With PET-OMat-S (machine-learned potential), we obtain for the (101) surface of Ta4VMn5 (space group P4/mmm) (8.8 Å film) a surface energy per unit area of 3.2 J m-2.
Calculations on the (110) facet of InGa2AlO6 (space group C2/c) (13.0-Å-thick slab) with vdW-DF2 (remark: doubtful: it includes the strain energy of another functional's geometry) yield a surface energy per unit area of 0.9 J m-2.
Calculations on the (100) facet of FePtNi2 (space group I-4m2) (5.4-Å-thick slab) with EAM (force field) yield a surface energy per unit area of 2.3 J m-2.
Calculations on the (11-20) surface of RbNbCl6 (space group R-3) (14.1 Å film) with GGA-PBEsol yield a surface energy per unit area of 0.0 J m-2.
Calculations on the (001) facet of CoTi2S4 (space group C2/m) (5.1-Å-thick slab) with r²SCAN+rVV10 yield a surface energy per unit area of 1.8 J m-2.
With HSE, we obtain for the (10-11) surface of Ti7Ni6 (space group R-3m) (12.3 Å film) (remark: doubtful: it includes the strain energy of another functional's geometry) a surface energy per unit area of 2.3 J m-2.
With optB88-vdW, we obtain for the (110) surface of Ti2WRu (space group P4/mmm) (6.5 Å film) (remark: doubtful: it includes the strain energy of another functional's geometry) a surface energy per unit area of 2.8 J m-2.
With BEEF-vdW, we obtain for the (100) facet of ThCuPO (space group P4/nmm) (3.9-Å-thick slab) (remark: doubtful: it includes the strain energy of another functional's geometry) a surface energy per unit area of 1.3 J m-2.
Calculations on the (010) facet of TaPt5 (space group Cmmm) (5.9-Å-thick slab) with r²SCAN+SOC (remark: doubtful: it includes the strain energy of another functional's geometry) yield a surface energy per unit area of 1.7 J m-2.
Calculations on the (100) surface of Rb2GeBr2I2 (space group I4/mmm) (13.6 Å film) with HSE yield a surface energy per unit area of 0.1 J m-2.
Calculations on the (010) surface of BaPt2GeBi (space group P21/m) (9.3 Å film) with HSE (remark: doubtful: it includes the strain energy of another functional's geometry) yield a surface energy per unit area of 0.7 J m-2.
Calculations on the (001) facet of CoPTe (space group P21/c) (11.5-Å-thick slab) with GGA-PBEsol yield a surface energy per unit area of 0.8 J m-2.
Calculations on the (100) surface of Mg6AuZn (space group I4/mmm) (6.8 Å film) with vdW-DF-C09 (remark: doubtful: it includes the strain energy of another functional's geometry) yield a surface energy per unit area of 1.1 J m-2.
With PET-OMAD-S (machine-learned potential), we obtain for the (100) surface of BaCu2GaS4 (space group I-42m) (6.3 Å film) a surface energy per unit area of 0.3 J m-2.
With HSE, we obtain for the (001) facet of TaNb2O6 (space group P42/mnm) (8.7-Å-thick slab) (remark: doubtful: it includes the strain energy of another functional's geometry) a surface energy per unit area of 1.1 J m-2.
With LDA, we obtain for the (100) surface of CaRuSn (space group P4/nmm) (9.0 Å film) (remark: doubtful: it includes the strain energy of another functional's geometry) a surface energy per unit area of 1.4 J m-2.
With r²SCAN, we obtain for the (100) facet of ordered Mg0.2Cd0.8O (space group I-4) (3.9-Å-thick slab) (remark: doubtful: it includes the strain energy of another functional's geometry) a surface energy per unit area of 1.4 J m-2.
With GGA-PBEsol, we obtain for the (10-10) facet of hexagonal Laves phase HfFe2 (12.6-Å-thick slab) a surface energy per unit area of 2.8 J m-2.
Calculations on the (100) facet of Rh2ZnIn2 (space group P4/mbm) (13.0-Å-thick slab) with HSE (remark: doubtful: it includes the strain energy of another functional's geometry) yield a surface energy per unit area of 1.8 J m-2.
With HSE, we obtain for the (101) surface of RuCu2Al3 (space group P4/mmm) (14.2 Å film) (remark: doubtful: it includes the strain energy of another functional's geometry) a surface energy per unit area of 2.0 J m-2.
With HSE, we obtain for the (110) facet of ScPt5Zn4 (space group P4/mmm) (4.1-Å-thick slab) (remark: doubtful: it includes the strain energy of another functional's geometry) a surface energy per unit area of 1.5 J m-2.
With r²SCAN, we obtain for the (110) facet of B4CO4 (space group I-4) (8.1-Å-thick slab) a surface energy per unit area of 1.2 J m-2.
With BEEF-vdW, we obtain for the (10-10) facet of Sr2Zn6Ga3 (space group P-62m) (13.3-Å-thick slab) (remark: doubtful: it includes the strain energy of another functional's geometry) a surface energy per unit area of 0.7 J m-2.
Calculations on the (11-20) facet of PtPd2Te3Se3 (space group P3m1) (5.9-Å-thick slab) with PET-OMat-S (machine-learned potential) yield a surface energy per unit area of 0.5 J m-2.
Calculations on the (110) facet of Ti2CrIr (space group Fm-3m) (8.6-Å-thick slab) with mBEEF (remark: doubtful: it includes the strain energy of another functional's geometry) yield a surface energy per unit area of 2.2 J m-2.
With r²SCAN+SOC, we obtain for the (110) facet of ZrNb2Mo (space group P4/mmm) (9.1-Å-thick slab) a surface energy per unit area of 2.0 J m-2.
With PBEsol+D3(BJ), we obtain for the (11-20) facet of CsRbHCl (space group R3m) (6.8-Å-thick slab) a surface energy per unit area of 0.4 J m-2.
With r²SCAN+SOC, we obtain for the (100) facet of Cd2Zn3S2Se3 (space group Imm2) (6.0-Å-thick slab) (remark: doubtful: it includes the strain energy of another functional's geometry) a surface energy per unit area of 0.5 J m-2.
With HSE, we obtain for the (0001) facet of MnCo3 (space group R-3m) (9.9-Å-thick slab) (remark: doubtful: it includes the strain energy of another functional's geometry) a surface energy per unit area of 1.7 J m-2.
Calculations on the (11-20) surface of RbNaPb2As2 (space group P3m1) (4.3 Å film) with HSE yield a surface energy per unit area of 0.3 J m-2.
With HSEsol, we obtain for the (010) surface of Ir6Zn5Ge (space group Cmmm) (12.7 Å film) (remark: doubtful: it includes the strain energy of another functional's geometry) a surface energy per unit area of 2.3 J m-2.
With GGA-PBEsol, we obtain for the (010) facet of FeCo5 (space group Cmmm) (15.8-Å-thick slab) a surface energy per unit area of 3.0 J m-2.